Q: What does r²SCAN+rVV10 give for Ba2SnSbP (space group P21/m, no. 11)?
A: The E_hull is 45 meV per atom, the E_coh is 3.84 eV per atom, the ρ_calc is 4.86 g/cm³ and the ΔH_f (incl. SOC) is -0.989 eV per atom.

Task: estimate the r²SCAN result for WPd2 (space group Immm, no. 71).
Answer: bare plasma frequency ω_pl 5.58 eV, v_F,rms 5.61 ×10⁵ m/s, resistivity–mean free path product (ρλ) 9.79 ×10⁻¹⁶ Ω m², plasma frequency along the direction where it is lowest 3.92 eV, maximum plasma energy ħω_p 7.20 eV and product of resistivity and electron mean free path along the most favourable axis 6.36 ×10⁻¹⁶ Ω m²

Task: estimate the r²SCAN result for ordered Ba0.5Ca0.5O (space group Pnma, no. 62).
Answer: single-crystal elastic constant C11 169 GPa, single-crystal elastic constant C12 52.3 GPa, single-crystal elastic constant C13 41.3 GPa, single-crystal elastic constant C22 129 GPa, single-crystal elastic constant C23 55.0 GPa and single-crystal elastic constant C33 158 GPa

Q: What does r²SCAN give for Na11Li5Ba14N6 (space group F-43m, no. 216) (remark: metallic, and in good metals electrons carry most of the heat)?
A: The B/G is 2.01, the longitudinal wave velocity is 2.43 km s⁻¹, the transverse sound velocity is 1.33 km s⁻¹, the average speed of sound is 1.48 km s⁻¹, the Debye characteristic temperature is 129 K and the κ_L,min is 0.24 W/m·K.

Task: estimate the r²SCAN result for K2IrCuH6 (space group P-3m1, no. 164).
Answer: number of 3p electrons per potassium atom in filled states 6.0, K 3p-band center vs. VBM (occupied states) -13.99 eV, number of 5d electrons per iridium atom in filled states 8.1, Ir 5d-band center vs. VBM (occupied states) -2.81 eV, number of 3d electrons per copper atom in filled states 9.8 and Cu 3d-band center vs. VBM (occupied states) -1.15 eV

Q: What does r²SCAN+U give for Ba3Fe2O7 (space group I4/mmm, no. 139)?
A: The m(Fe) is 3.52 μB.

Q: What does r²SCAN give for Ag4Zn4Al (space group I4/mmm)?
A: The ε″ (interband, 0.5 eV) is 53, the ε″ (interband, 0.75 eV) is 64, the ε″ (interband, 1 eV) is 41, the ε″ (interband, 1.25 eV) is 29, the ε″ (interband, 1.5 eV) is 23 and the ε″ (interband, 2 eV) is 18.

Q: What does r²SCAN give for ScGa (space group Pm-3m, no. 221)?
A: The ε″ (interband, 3 eV) is 16 and the ε″ (interband, 5 eV) is 9.0.